Compound  Symmetry  Case  Functional  Remark  Result
Co(CH3N(CH3)CH2CHN(CH3)CH3)Cl2* → CoCl2* + CH3N(CH3)CH2CHN(CH3)CH3* on Co(0001)  -  -  harmonic transition-state theory on r2SCAN+rVV10//rev-vdW-DF2  the same calculation in rev-vdW-DF2 missed its lab check on barriers; its magnetic state may differ from rev-vdW-DF2's; a reactant or product has no intact minimum  log10 of the backward rate constant in site⁻¹ s⁻¹ at 300 °C and unit coverages 5.4
bond-breaking step RhCl(CO)2* → Rh(CO)2* + chlorine adatom on rhodium (111) with a preadsorbed CO density of 7.9 nm⁻²  -  slab cell with a surface area of 1.01 nm²  RPBE//rev-vdW-DF2  the barrier may be too high, as the path starts above the reactants' lowest state; the layer rearranges into a higher form than its reference, and a lower one may exist  change in apparent activation energy relative to the clean surface, both measured from the gas phase 2.02 eV
SiC  F-43m, cubic  three-layer twin on (111), both interfaces combined  PBEsol on r2SCAN geometries  not checked against measurements  planar fault energy -27.2 mJ/m²
Σ3 (112) symmetric tilt grain boundary about the [1-10] axis in CsCl-type RuAl, with Al substituting for Ru  -  segregant areal density 2.29 nm^-2  PBEsol + Landauer transport  the same calculation in r2SCAN missed its lab check on pure metals' clean boundaries; the solute changed the boundary's structure; may not be converged  additional specific resistance due to the solute 0.514 fΩ m²; ASR (area-specific resistance) 1.14 fΩ m²; mean electron reflectivity 60.8 %; Landauer–Büttiker conductance per unit area 0.5353 ×10¹⁵ S/m²
amorphous In-Ga-Zn oxide (In:Ga:Zn = 10:1:1)  -  O atom (bonded to 4 In at 2.15 to 2.24 Å), defect-free, quenched sample 3  r²SCAN  such values missed their lab check; a learned potential made the glass  ¹⁷O quadrupolar coupling constant C_Q 2.50 MHz; asymmetry parameter η of the electric field gradient tensor 0.61
amorphous In-Ga-Zn oxide (In:Ga:Zn = 3:1:2)  -  O atom (neighbours Ga at 1.88 Å (which has 3 O), Zn at 1.96 Å (4 O), In at 2.24 Å (5 O), Zn at 2.31 Å (4 O); 2.24 Å from the defect) at an O vacancy (charge 0; the missing O was bonded to 2 In, 1 Ga and 1 Zn; nearest metals Ga at 1.5 Å, In at 1.9 Å, Zn at 2.0 Å, In at 2.6 Å and Ga at 3.0 Å), 1 eV broadening, energy scale calibrated to ZnO's measured peak  r2SCAN with a full core hole  such values missed their lab check; a learned potential made the glass  X-ray absorption onset E_onset at the O K edge (0.25 Mb criterion) 531.70 eV; centre of gravity of the oxygen K-edge X-ray absorption spectrum over 528–548 eV 538.44 eV; X-ray absorption peak energy Ep (O K edge, 1st of 3 peaks) 533.5 eV; O K-edge absorption peak energy (2nd of 3 peaks) 537.2 eV; E_peak (O K-edge absorption, peak 3 of 3) 544.0 eV
the gas-phase reaction MoO2Cl2 + HF → MoO2FCl + HCl  -  -  ωB97M-V//PBE0-D3(BJ)  not checked against measurements  reaction enthalpy ΔHr at T = 298 K -1.2 kJ/mol; G(products) − G(reactants) at 298 K and 1 bar -4 kJ/mol; G(products) − G(reactants) at 500 K and 1 bar -5 kJ/mol; G(products) − G(reactants) at 700 K and 1 bar -7 kJ/mol
lone Ru adatom on the Bi-alloyed Mo(110) surface, with Bi in 25% of top-layer sites  -  -  RPBE  not checked against measurements; the adatom is metastable, as it's lower once it enters or rearranges the surface; it may sink or react before it hops; the adatom is partly embedded, or the surface buckles under it; the added element's arrangement is assumed  surface migration energy by the hopping mechanism, easiest direction 1.162 eV; adatom–surface atom exchange barrier, Eex 0.174 eV
aqueous-phase complex formation equilibrium [Ru(H2O)6]³⁺ + C2H3N4⁻ ⇄ [Ru(C2H4N4)(OH)(H2O)4]²⁺ + H2O  -  ligand, in any protonation state: 3-amino-1,2,4-triazole  PBE0-D3(BJ)/SMD//B3LYP-D4 with no outer waters  the same calculation in ωB97M-V/SMD missed its lab check; the method's mean absolute error on like measurements is 8.8 log units  log10 of the stability constant at 25 °C 35.1
one K atom on free-standing monolayer InSe with one Se vacancy in the upper face  -  -  r2SCAN+rVV10  this method missed its lab check  E_bind at the most favourable binding site, free-atom reference, positive when bound 2.50 eV; ETS − E_free atom for penetration through the sheet 0.85 eV; energy relative to bulk K at its deepest site -1.58 eV; saddle-point energy for K permeation through the sheet, relative to bulk K 1.77 eV; energy at the most stable site relative to an adatom on the pristine sheet -0.83 eV; transition-state energy for passing through the sheet, relative to an adatom on the pristine sheet 2.52 eV
transition state for the gas-phase protolysis reaction WOF4 + HCl → WOClF3 + HF  -  singlet pathway  ωB97X-D3(BJ)  -  unsigned imaginary frequency νi 319 cm⁻¹; overall charge on the first reactant's atoms by Hirshfeld (stockholder) partitioning 0.03 e
a-SiC:H (42 at.% H, Si40C44H60)  -  reaction Si-Si + H2 → Si-H + H-Si of one molecule with one Si-Si bond, scission of a representative 2.28 Å Si–Si bond, attacked end attached to 2 C and 2 Si, leaving end to 3 C and 1 Si at 103°, 112° and 117° relative to the scissile bond  r2SCAN on r2SCAN+rVV10 geometries  not checked against measurements; the glass is a bond-switching model  encounter complex energy relative to the infinitely separated molecule and glass 0.20 eV